Computed values

## antipolar Pbca phase of Hf0.5Zr0.5O2 with Ge and Ce substituted on 3.12% and 3.12% of the cation sites, respectively, cell and ions relaxed to zero stress, single Hf15Zr15GeCeO64 SQS cell
r²SCAN+rVV10 results
effective coordination number of Ce: 6.7
mean bond length at Ce sites: 2.255 angstrom
effective coordination number of O: 3.4
mean bond length at O sites: 2.134 angstrom